Computed values

Crystal	Space group	System	Functional	Remark	Gallium-69 contact hyperfine constant [MHz]	b(⁶⁹Ga) (axial hf term, A∥ = a + 2b) [MHz]
wurtzite GaN	P63mc	Mn on Ga's site next to a vacancy of N, charge +3, spin 2, about Cs symmetry, nucleus: Ga with 4 N at 1.92 to 1.98 Å, 2.97 Å from the atom with the most spin, mean of 2 alike	r2SCAN on HSE06 geometries	the isotropic part lacks core polarization; in a test radical the isotropic part was over 25% off the all-electron value	13.6	1.32